Calculated properties

| Compound | Space group | Theory | Bulk over shear modulus | Longitudinal sound speed [km/s] | Transverse sound speed [km/s] | Mean sound speed [km/s] | Debye temperature [K] | Minimum lattice thermal conductivity [W/(m K)] |
|---|---|---|---|---|---|---|---|---|
| RbAuBr4 | P2_1/c | r²SCAN+rVV10 | 2.25 | 2.12 | 1.12 | 1.25 | 117 | 0.24 |